Calculated properties

At the DFT (PBEsol) level, TaSn in I4/mmm, tetragonal shows a D_calc of 11.28 g/cm3, an average distance from each atom to its closest neighbor of 2.835 angstrom, a lattice constant a of 3.419 angstrom, a lattice constant c of 15.09 angstrom and an average distance from the Ta site to its 13 nearest neighbors of 3.043 angstrom. At the HSE06 hybrid DFT level, Y2AgGa in Amm2, orthorhombic (remark: without LO-TO splitting) shows a top zone-centre optical mode of 181 cm^-1. According to mBEEF, BaCaAg2Sn2 in Imm2 has a ΔHf of -0.61 eV per atom. At the HSE06 hybrid DFT level, BaNb2O6 in P4/mmm, tetragonal (remark: doubtful) shows an electron effective mass of 0.42 m_e.